CaRhZnGe$_2$ (I$\bar{4}$m2) by r²SCAN -> ρλ product along the least favorable axis 14.8 ×10⁻¹⁶ Ω m²
Sr$_2$CaMg$_3$Sn$_4$ (P$\bar{4}$m2) by r²SCAN -> ρλ product along the least favorable axis 425 ×10⁻¹⁶ Ω m²
Ru$_2$ZrIn (P4/mmm) by r²SCAN -> ρλ product along the least favorable axis 14.5 ×10⁻¹⁶ Ω m²
Pd$_6$AgAu$_3$ (P2$_1$/m) by r²SCAN -> ρλ product along the least favorable axis 18.8 ×10⁻¹⁶ Ω m²